At the r²SCAN level, a Zn atom (bonded to 5 O; 3.95 Å from the defect) at an O vacancy holding two H (charge 0; as two H on metals; the missing O was bonded to 1 Ga and 2 Zn; nearest metals Zn at 1.8 Å, Zn at 1.9 Å, Ga at 2.4 Å, Zn at 3.3 Å and Ga at 3.3 Å) in amorphous In-Ga-Zn-O (In:Ga:Zn = 1:1:4) (remark: not checked against measurements; a learned potential made the glass; with the core hole its sign may differ) shows a Zn 1s BE shift (initial state only) vs. mean Zn BE of the defect-free film of -0.37 eV and an initial-state chemical shift of the Zn 1s XPS binding energy from the same atom's defect-free value of -0.09 eV. According to r²SCAN, a Zn atom (bonded to 4 O; 3.35 Å from the defect) at an O vacancy holding two H (charge 0; as two H on metals; the missing O was bonded to 4 In; nearest metals In at 2.1 Å, In at 2.1 Å, In at 2.3 Å, In at 2.5 Å and In at 3.5 Å) in amorphous indium zinc oxide with an atomic In:Zn ratio of 1:1 (remark: not checked against measurements; a learned potential made the glass; includes a lasting rearrangement of the glass; with the core hole its sign may differ) has a Zn 1s BE shift (initial state only) vs. mean Zn BE of the defect-free film of -0.09 eV and an initial-state chemical shift of the Zn 1s XPS binding energy from the same atom's defect-free value of 0.00 eV.